Simulation summary

Formula; Space group; Case; Functional; Result
Bi5InCa2; I4/mmm; -; DFT-r2SCAN; bulk modulus B_0 46 GPa
CuNiCoAl; Pmmm; -; DFT-PBEsol; "Hill-averaged Poisson ratio 0.334; aggregate compressional wave velocity V_P 6.058 km s⁻¹; polycrystalline transverse sound velocity 3.024 km s⁻¹; Debye temperature from elastic constants 452.6 K"
Ir2Ca3O6; R-3c; -; MACE-MPA-0 (machine-learned potential); bulk modulus B_0 84 GPa
Mn2IrCo2PdGa2; P4mm; -; DFT-PBEsol; average volume per atom 13 Å³/atom
Zn4Hg3Te7; R3m; R3m-type order, 43% pairs of dissimilar atoms; PET-OMat-S (machine-learned potential); enthalpy of formation -0.3 eV atom⁻¹
Ge2Si2C; Imm2; at 8 GPa; DFT-r2SCAN; "first-shell Ge bond distance (max.) 2.329 angstrom; volume strain ε_V -6.177 %"
AlWO4; Cmmm; under uniaxial strain of +1.5% in the [010] direction; vdW-DF-cx; density of states N(E) averaged over approximately E_F ± 0.2 eV 0.224 states/eV per atom
Al4NiTi; P-1; -; DFT (LDA); density of states N(E) averaged over approximately E_F ± 0.4 eV 0.529 states/eV per atom
Sn3TiSe8; -; freestanding sheet; r2SCAN+D3(BJ); electron affinity χ 5.9 eV
ordered In0.75Ga0.25Sb; I-42m; under uniaxial strain of +1% in the [110] direction; PET-MAD-S 1.6 (machine-learned potential); average volume per atom 34 Å³/atom
AgAu2La8; C2/m; -; DFT-r2SCAN; enthalpy of formation -0.4 eV atom⁻¹
SnGeO3; P2_1/c; -; rev-vdW-DF2; theoretical E_gap 1.9 eV